DFT results

* Bi2Si3O9 (P63/m): r2SCAN Vzz(Bi) -53.6 ×10²¹ V/m², (Vxx − Vyy)/Vzz at the Bi site 0.00, unsigned quadrupole coupling constant (QCC) of Bi 547 MHz, maximum bismuth nuclear quadrupole resonance (NQR) frequency 91.1 MHz, Vzz(Si) 2.49 ×10²¹ V/m², (Vxx − Vyy)/Vzz at the Si site 0.46
* Mo3PtGaN (No. 198): r2SCAN Vzz(Mo) 7.28 ×10²¹ V/m², (Vxx − Vyy)/Vzz at the Mo site 0.57, unsigned quadrupole coupling constant (QCC) of Mo 3.88 MHz, maximum molybdenum nuclear quadrupole resonance (NQR) frequency 1.10 MHz, Vzz(Ga) -1.22 ×10²¹ V/m², (Vxx − Vyy)/Vzz at the Ga site 0.00